According to phonons alone in r2SCAN, at 300 K, cubic OsReTa$_2$ (space group Fm-3m) has an electronic mean free path ℓ at T = 300 K calculated with r²SCAN of 3.4 nm.